fluorinated monoclinic ZrO2(-111), with 18.0 F per nm², recoil ejection of O from the surface, kick 25° from the outward normal at a random open azimuth to the O atom, which has 3 O-Zr bonds to the surface and lies 1.89 Å below the highest atom, 1.33 nm² cell at 0 K
functional: r2SCAN molecular dynamics
remark: not checked against measurements
threshold recoil energy: 11.1 eV
ratio of the threshold recoil energy to the frozen-atom removal energy: 1.17

hydroxylated monoclinic HfO2(001), with 7.6 bridging OH per nm², then modified (added HCl: 0.9 per nm²), recoil ejection of Cl from the surface, kick along the outward normal to the Cl atom, which has 1 Cl-Hf bond to the surface and is outermost, 1.06 nm² cell at 0 K
functional: r2SCAN molecular dynamics
remark: not checked against measurements; it probably comes clear as an ion, and the cost of making it neutral is counted
threshold recoil energy: 6.21 eV
ratio of the threshold recoil energy to the frozen-atom removal energy: 1.10

Si(110), with one H on each top Si atom, then modified (added HCl: 0.8 per nm²), recoil ejection of SiH2 from the surface, kick along the outward normal to the group SiH2 as a whole, which has 2 Si-Si bonds to the surface and whose Si lies 1.36 Å below the highest atom, 1.25 nm² cell at 0 K
functional: r2SCAN molecular dynamics
remark: this method missed its lab check on differences between elements' cohesive energies; the threshold for a recoil of one of its atoms alone could be quite different
threshold recoil energy: 6.54 eV
ratio of the threshold recoil energy to the frozen-atom removal energy: 1.23

clean TiN(100) surface after addition of 16.8 O/nm², recoil ejection of O from the surface, O sitting 3.24 Å below the top atom, 2-fold coordinated to substrate Ti, kicked straight out along the normal, lateral cell area 0.71 nm², 0 K
functional: r2SCAN molecular dynamics
remark: not checked against measurements
threshold recoil energy: 10.1 eV
ratio of the threshold recoil energy to the frozen-atom removal energy: 1.17